DFT results

We ran DFT (r2SCAN) on B19 NbPt(011) surface and found that its γ_surf is 2.3 J m-2. We ran r2SCAN+U on Cs3HfMo2(SO4)6 (P3) (remark: the magnetic order is undecided) and found that its largest local moment is 1.80 μB, its magnetization is 0.10 T and its energy of the lowest non-ferromagnetic order relative to the ferromagnetic state is -0.3 meV per magnetic atom. We ran DFT (r2SCAN) on RbCuMo2O8 (P-3) and found that its enthalpy of formation is -1.8 eV per atom. When BaHfTi3N5 (Cmcm) is calculated with DFT (r2SCAN), the net spin moment is 0.0 μ_B/atom. We ran DFT (r2SCAN) on AuVO4(11-1) surface (C2/c) (remark: may be polar) and found that its γ_surf is 0.8 J m-2. We ran HSEsol on Mg16Ge16Sb31N (P2) and found that its mass density is 4.67 g cm⁻³ and its decomposition energy ΔEd (compound minus competing phases) is 122 meV atom⁻¹. We ran DFT (r2SCAN) on Li24CuZn7P4(0001) surface (P3m1) (remark: on the second side of (0001), next to Li and Zn) and found that its dissociation barrier of adsorbed N2 (r2SCAN) is 0.82 eV. When the H interstitial (H_i) in AlSiAs4Te3 (P-3) is calculated with r2SCAN+rVV10, against HSE06's band edges, the donor ionization energy is 0.90 eV, the acceptor ionization energy ΔEA from the valence band edge is 0.56 eV, the ionization energy of the deepest defect level, measured from the nearer band edge is 0.56 eV and the H⁺ interstitial formation energy at the valence band edge is 0.85 eV.